Computed values

crystal; space group; theory; quadrupole resonance frequency of ⁷⁵As [MHz]
As4S4; I-42m; r2SCAN+D4; 93.6